Computed values

Compound & Symmetry & measured & Functional & Formation energy [eV/atom] \\
\hline
gold & P-3, no. 147 & - & r²SCAN & 0.02 \\
Ca3MgTa2N6 & C2/m, no. 12 & - & r²SCAN & -1.43 \\
Li3Ti8Co3Ni6Sn8 & R3m, no. 160 & - & r2SCAN+rVV10 & -0.48 \\
andalusite (Al2SiO5) & - & formation enthalpy = -2592 kJ/mol (andalusite, 298.15 K) & r²SCAN & -3.21 \\
YBeB & P-6m2 & - & r²SCAN & -0.25 \\
BaFe2OS2 & Pmmn, no. 59 & - & r²SCAN & -1.50 \\
WC-type vanadium nitride & - & VN (Fm-3m): formation enthalpy = -52 kcal/mol (298 K) & r²SCAN & -1.35 \\
InGe3SbTe5 & R3m, no. 160 & - & r2SCAN+rVV10 & -0.09 \\